Calculated properties

VTeF (P2/m) | r2SCAN+rVV10 | ΔE_f -1.8 eV per atom
tetragonal Ag2HfGeO5 (P4_1) | r²SCAN | ΔE_f -1.9 eV per atom
monoclinic Ti2Zn3Si (P2/m) | r²SCAN | ΔE_f -0.2 eV per atom
Hf3Ti4Fe16Cu (P-43m) | r²SCAN | ΔE_f -0.2 eV per atom
monoclinic La2MnIrN4 (P2_1/m) | r²SCAN | ΔE_f -0.8 eV per atom
hexagonal Fe3Te (P6_3/mmc) | r²SCAN | ΔE_f 0.2 eV per atom
monoclinic Ni3RuSb3 (C2/m), spin-restricted | r2SCAN+rVV10 | ΔE_f -0.2 eV per atom
orthorhombic ThRe3O3 (Cmme) | r²SCAN | ΔE_f -1.9 eV per atom
orthorhombic PdHfO4 (Pca2_1) | r²SCAN | ΔE_f -2.1 eV per atom
BiNbSbSe6 (P-1) | r²SCAN | ΔE_f -0.5 eV per atom
tetragonal Bi (elemental bismuth) (I4_1/amd) | r2SCAN+rVV10 | ΔE_f 0.1 eV per atom
orthorhombic CsSb2Cl7 (Pnma) | r²SCAN | ΔE_f -1.3 eV per atom
rhombohedral Pt3AlO2 (R-3m) | r²SCAN | ΔE_f -1.4 eV per atom
SrAuP (P63/mmc) | r²SCAN | ΔE_f -1.1 eV per atom
AuWSe3 (P-1) | r2SCAN+rVV10 | ΔE_f -0.4 eV per atom
orthorhombic WOI2 (Pmmn) | HSE06+D3 | ΔE_f -0.7 eV per atom
tetragonal GaBN2 (I-42d) | r²SCAN | ΔE_f -0.8 eV per atom
monoclinic ordered Ba0.4Ca0.6O (C2/m) | r²SCAN | ΔE_f -3.0 eV per atom
triclinic Na4WSe4S (P-1) | r²SCAN | ΔE_f -1.0 eV per atom
orthorhombic LiGe2P3 (Cmc2_1) | HSE06 | ΔE_f -0.2 eV per atom
tetragonal Mn3Ni4Ga (P4/mmm) | r²SCAN | ΔE_f -0.3 eV per atom
monoclinic PtIrBr7 (C2/m) | r2SCAN+rVV10 | ΔE_f -0.3 eV per atom
trigonal YZrIrO6 (P321) | r²SCAN | ΔE_f -2.6 eV per atom
Mg2NiP2 (C2/m) | r2SCAN+rVV10 | ΔE_f -0.6 eV per atom